DFT results

[DFT (PBEsol)] TiNb4Mo3 (P4/mmm): square-wire resistivity ρ (w = 8 nm, T = 300 K) = 20.9 μΩ·cm
[DFT (PBEsol)] ordered Sc₁.₅Ga₀.₅N (P6₃/mmc): square-wire resistivity ρ (w = 8 nm, T = 300 K) = 32.1 μΩ·cm
[DFT (PBEsol)] Sc₄As₃S (Cmmm): square-wire resistivity ρ (w = 8 nm, T = 300 K) = 30.0 μΩ·cm
[DFT (PBEsol)] LaSc₄Pd₅ (P4/mmm): square-wire resistivity ρ (w = 8 nm, T = 300 K) = 19.0 μΩ·cm
[DFT (PBEsol)] SrCu (P6₃/mmc): square-wire resistivity ρ (w = 8 nm, T = 300 K) = 22.8 μΩ·cm